DFT results

compound; symmetry; system; theory; result
tetragonal CoPtN; P4/mmm; -; r2SCAN meta-GGA; net magnetization 0.00 μB/atom
Ti4In2N; I41/amd; -; r2SCAN meta-GGA; atomic volume 15.9 A^3/atom
Fe3GaSe2; P63/mmc; -; r2SCAN meta-GGA; "volumetric mass density 5.91 g cm⁻³; energy above the lowest-energy combination of other phases 157 meV atom⁻¹; cohesive energy 3.86 eV/atom; density of states at the Fermi energy 0.29 per eV per atom"
monoclinic CsHf2Te4; P2/m; -; r2SCAN+rVV10; "shear modulus 16 GPa; modulus of elasticity in tension 39 GPa"
monoclinic Hf8ON2; C2/m; -; r2SCAN meta-GGA; formation energy per atom -1.26 eV/atom
monoclinic Sr2Pt2Al; P2_1/c; -; r2SCAN meta-GGA; formation energy per atom -0.96 eV/atom
rhombohedral Ca3Sn(CN2)4; R3m; -; r2SCAN meta-GGA; "volumetric mass density 2.77 g cm⁻³; energy above the lowest-energy combination of other phases 61 meV atom⁻¹; cohesive energy 5.60 eV/atom"
trigonal Mg4Nb2O9; P-3c1; neutral missing O atom; r2SCAN meta-GGA; net magnetic moment of the vacancy supercell relative to the pristine supercell 0.00 Bohr magnetons